Compound; Symmetry; Theory; Result
Zr4Ir2N; Fd-3m, no. 227; r2SCAN meta-GGA; "Zr 4d partial density of states at the Fermi level per eV per Zr atom 0.78; Ir 5d partial density of states at the Fermi level per eV per Ir atom 0.55; N 2p partial density of states at the Fermi level per eV per N atom 0.065"
La2Ru2In; C2/c, no. 15; r2SCAN meta-GGA; "La 5d partial density of states at the Fermi level per eV per La atom 0.28; La 4f partial density of states at the Fermi level per eV per La atom 0.035; Ru 4d partial density of states at the Fermi level per eV per Ru atom 0.43; In 5s partial density of states at the Fermi level per eV per In atom 0.039; In 5p partial density of states at the Fermi level per eV per In atom 0.28"
MgCoP; P4/nmm, no. 129; r2SCAN meta-GGA; "Co 3d partial density of states at the Fermi level per eV per Co atom 0.69; P 3p partial density of states at the Fermi level per eV per P atom 0.31"
Ag7Zn3; C2/m, no. 12; r2SCAN meta-GGA; "Ag 4d partial density of states at the Fermi level per eV per Ag atom 0.041; Zn 3d partial density of states at the Fermi level per eV per Zn atom 0.004"